Computed values

Q: What does DFT (r2SCAN) give for an extra Al atom in organosilicate glass (SiCOH) whose bridges are one-quarter CH₂ (charge state +1, averaged over the lowest-energy site in each cell) (remark: this method missed its lab check; the glass is a bond-switching model)?
A: The distance from Al to its nearest atom is 1.57 Å.